Al2NP [R3m] (-2.4% biaxial strain in the (0001) plane) was studied in DFT (LDA), where its elastic strain energy equals 12.63 meV/atom and its average of the two in-plane principal stresses (tension taken as positive) equals -4.944 GPa.